Calculated properties

crystal; space group; case; experiment; theory; remark; result
Cs₂Hg₃Pb₂S₈; P1̄; -; -; MACE-MPA-0 (machine-learned potential); without LO-TO splitting; maximum zone-center phonon frequency (no LO-TO splitting) 313 cm⁻¹
Ni₄Ag; C2/m; -; -; LDA (VWN); -; "N(E) within ~0.4 eV of EF 1.442 states/eV per atom; spin polarisation near the Fermi level -59.40 %; largest local magnetic moment (spin contribution) 0.660 μ_B"
Cd₃HgSn₄S₄; Cm; under uniaxial strain of +2% in the [001] direction; -; vdW-DF-cx; -; N(E) within ~0.4 eV of EF 0.233 states/eV per atom
Y4RuAg3; P4/mmm; -; -; PBEsol; -; "lowest optical-branch frequency at the BZ center (negative for an imaginary mode) 47.88 cm⁻¹; e-ph resistivity at 300 K (I ∥ ab) 23.20 μΩ-cm; phonon-induced electrical resistivity in the c direction at 300 K 19.27 μΩ-cm; dimensionless electron–phonon coupling λel-ph 0.342; average distance an electron travels between collisions at 300 K 6.455 nm"
Li₂RbPS₄; I4̄2m; -; -; r²SCAN+SOC; -; V/N 22.6 Å³/atom
ZB GaAs; -; -; band gap = 1.4 eV (zincblende); MGGAC; -; computed minimum direct band gap 2.047 eV
MnIr₃; P2/m; -; -; MS1; doubtful: it includes the strain energy of another functional's geometry; formation energy -0.17 eV per atom
Ca₂HgNSb; P4/mmm; -; -; HSE12; without LO-TO splitting; maximum zone-center phonon frequency (no LO-TO splitting) 459 cm⁻¹